{"compound": "(110) Hf₄CoAg surface", "space_group": "P4/mmm", "system": "6.7 Å thick", "method": "r2SCAN", "net magnetic moment μ [μB/atom]": 0.3}
{"compound": "γ-trititanium pentaoxide", "system": "point defect Ru_Ti (site 2 of 2), 1 in every 12 substituted", "method": "r2SCAN", "near-Fermi-level density of states (DOS, window half-width ≈ 0.4 eV) [states/eV per atom]": 0.445, "near-E_F spin polarization [%]": 69.57, "net μ_spin per cell [μ_B]": 5.99, "largest on-site spin moment [μ_B]": 0.510}
{"compound": "Cs2PtH4", "space_group": "P42/mnm", "system": "(100) surface, 6.1 Å film", "method": "vdW-DF3-opt1", "remark": "doubtful: it includes the strain energy of another functional's geometry", "surface energy σ [J m-2]": 0.2}
{"compound": "NbMo₃Al₄", "space_group": "I4mm", "method": "HSE06", "bulk elastic modulus [GPa]": 172}
{"compound": "WRu₂Si", "system": "(110) thin film, around 8 Å in thickness, indices relative to the ordered structure's axes, outermost Ru exchanged for Fe", "method": "PBEsol", "net magnetic moment μ [μB/atom]": 0.3}
{"compound": "InAl₃AsSb₃", "space_group": "Amm2", "system": "point defect Ge_Al (next to 1 As and 3 Sb), 1 in every 12 substituted", "method": "PET-OMAD-S+D3(BJ) (machine-learned potential)", "energy of substitution [eV]": 0.7}
{"compound": "Ba₂Rh₃IrSn₄", "space_group": "P4̄m2", "method": "PBEsol", "near-Fermi-level density of states (DOS, window half-width ≈ 0.4 eV) [states/eV per atom]": 0.613}
{"compound": "IrIn₂", "space_group": "Fm3̄m", "method": "r2SCAN", "unit-cell edge length a [Å]": 6.352}
{"compound": "(101) LaAuO surface", "space_group": "P4/nmm", "system": "14.1 Å thick", "method": "LDA", "calculated bandgap [eV]": 0.6}
{"compound": "Sc₅RuPd₄", "space_group": "P4/mmm", "method": "PET-OMat-S (machine-learned potential)", "bulk elastic modulus [GPa]": 114}
{"compound": "(001) CuBiO₃ surface", "space_group": "P2₁/c", "system": "4.2 Å thick", "method": "HSE06", "conduction band minimum below the vacuum level [eV]": 4.5}
{"compound": "Cs₂RbI₃", "space_group": "Immm", "method": "PBEsol", "wavenumber of the lowest-lying optical phonon at the Brillouin zone centre (negative if imaginary) [1/cm]": 29.72, "mean clamped-ion dielectric constant": 2.876, "directionally averaged long-wavelength refractive index": 1.696}
{"compound": "SrSnSeTe", "space_group": "Pmm2", "system": "point defect Sn_Te⁰, 32-atom supercell", "method": "r2SCAN", "mean radial shift ⟨Δr⟩ of the defect's first neighbours (negative if inward) [Å]": -0.006, "largest displacement of a host atom [Å]": 0.179}
{"compound": "ScMn₂Al₄", "space_group": "I4/mmm", "method": "PBEsol", "near-Fermi-level density of states (DOS, window half-width ≈ 0.4 eV) [states/eV per atom]": 0.683, "near-E_F spin polarization [%]": 2.20, "largest on-site spin moment [μ_B]": 1.987, "E_MAE (easy axis > 0) [meV per atom]": -0.049, "magnetocrystalline anisotropy energy density (positive for an easy axis) [MJ/m³]": -0.533, "m_L (most magnetic element) [μ_B]": 0.024}
{"compound": "Fe₃Al₄", "space_group": "C2/m", "system": "point defect v_Fe⁰ (next to 8 Al and 4 Fe), 42-atom host supercell, Al-rich regime", "method": "PBEsol", "defect formation enthalpy ΔH_f [eV]": 1.2}
{"compound": "Zr₅Si₄", "space_group": "P6₃/mcm", "system": "point defect v_Si⁰ (8-fold site), 36-atom supercell", "method": "r2SCAN+D3(BJ)-ATM", "near-Fermi-level density of states (DOS, window half-width ≈ 0.4 eV) [states/eV per atom]": 0.505}
{"compound": "Bi₃AsSe₃O₄", "space_group": "Amm2", "method": "SevenNet-l3i5 (machine-learned potential)", "V/N [Å³/atom]": 20}
{"compound": "TaRhCo₂", "space_group": "P4/mmm", "system": "point defect Ni_Rh, 12.5% Ni doping", "method": "PBEsol", "near-Fermi-level density of states (DOS, window half-width ≈ 0.4 eV) [states/eV per atom]": 0.943}
{"compound": "Cu8Sb", "space_group": "I4/mmm", "system": "neutral B interstitial, 27-atom cell, Cu-rich", "method": "HSE06", "remark": "doubtful: it includes the strain energy of another functional's geometry", "defect formation enthalpy ΔH_f [eV]": 2.1}
{"compound": "(112̄0) MgAlB₄ surface", "space_group": "P6/mmm", "system": "4.5 Å thick", "method": "PET-OMat-S (machine-learned potential)", "surface energy σ [J m-2]": 2.4}
{"compound": "CaLaInSn", "space_group": "F4̄3m", "system": "point defect Ca_Sn⁰, 32 atoms per supercell, pure elements as reference", "method": "vdW-DF3-opt1", "remark": "doubtful: it includes the strain energy of another functional's geometry", "defect formation enthalpy ΔH_f [eV]": 0.7}
{"compound": "BaMg₂AgGa", "space_group": "I4mm", "method": "HSE06", "remark": "doubtful: it includes the strain energy of another functional's geometry", "formation energy [eV/atom]": -0.3}
{"compound": "strontium metavanadate (SrV₂O₆)", "space_group": "C2/m", "system": "(010) surface, 5.4 Å thick", "method": "HSE06", "calculated bandgap [eV]": 3.7}
{"compound": "Mn₂AgAl₃", "space_group": "P4/mmm", "system": "point defect Al_Mn⁰, 24 atoms per supercell, pure elements as reference", "method": "HSE06", "remark": "doubtful: it includes the strain energy of another functional's geometry", "defect formation enthalpy ΔH_f [eV]": 0.4}
{"compound": "Ni2Se3S", "system": "sheet", "method": "WC", "conduction band minimum below the vacuum level [eV]": 5.0}
{"compound": "Ca₂AgCu₃P₄", "space_group": "P4̄m2", "method": "PBEsol", "near-Fermi-level density of states (DOS, window half-width ≈ 0.4 eV) [states/eV per atom]": 0.304, "modulus of rigidity (Hill average) [GPa]": 36.30, "isotropic Young's modulus in the Voigt–Reuss–Hill (VRH) scheme [GPa]": 97.20, "elastic stiffness c11 [GPa]": 132.3, "elastic stiffness c12 [GPa]": 79.63, "elastic stiffness c13 [GPa]": 81.37}
{"compound": "niobium gallium carbide MAX phase", "space_group": "P6₃/mmc", "system": "point defect As_Ga, 1 in every 8 substituted", "method": "r2SCAN", "remark": "doubtful", "energy of substitution [eV]": 0.1}
{"compound": "(110) CaPb surface", "space_group": "P4/mmm", "system": "5.0 Å thick", "method": "r2SCAN+SOC", "work function Φ [eV]": 2.6}
{"compound": "(001) SrPt₄Ga₂ surface", "space_group": "P4₂/mnm", "system": "8.0 Å thick", "method": "r2SCAN", "surface energy σ [J m-2]": 1.5}
{"compound": "Cr₂₃C₆", "space_group": "Fm3̄m", "system": "point defect Be_Cr (12-fold site), 1 in every 23 substituted", "method": "HSE06", "energy of substitution [eV]": -2.6}
{"compound": "La4RuCu2Au", "space_group": "Pmm2", "method": "SG4", "V/N [Å³/atom]": 24}
{"compound": "Ga3AlNP3", "space_group": "Cm", "method": "PET-OMAD-S (machine-learned potential)", "V/N [Å³/atom]": 18}